Simulation summary

Within PBEsol, HfCaRb₂Se₄ in C2/m is found to have a shortest Rb–neighbor distance in the first coordination shell of 3.339 Å and a longest Rb bond length in the first coordination shell of 3.399 Å.